{"formula": "K2PbSnGeSe4", "sg": "Cm", "xc": "PBEsol", "formation enthalpy [eV per atom]": -0.67}
{"formula": "BaZnGe2O6", "sg": "R-3", "xc": "PBEsol", "formation enthalpy [eV per atom]": -1.97}
{"formula": "Hg2Ga3AlIn2", "sg": "Immm", "xc": "PBEsol", "formation enthalpy [eV per atom]": 0.05}
{"formula": "NbVPt14", "sg": "Imm2", "xc": "PBEsol", "formation enthalpy [eV per atom]": -0.24}
{"formula": "Ag2AuCu5", "sg": "Amm2", "xc": "r²SCAN", "formation enthalpy [eV per atom]": 0.05}
{"formula": "Sr2HfPt4Ga3", "sg": "P-4m2", "xc": "LDA", "formation enthalpy [eV per atom]": -0.87}
{"formula": "PdGaSn", "sg": "R3m", "xc": "MS-PBEl", "remark": "doubtful: it includes the strain energy of another functional's geometry", "formation enthalpy [eV per atom]": -0.27}
{"formula": "Pd8Al", "sg": "I4/mmm", "xc": "r²SCAN", "formation enthalpy [eV per atom]": -0.31}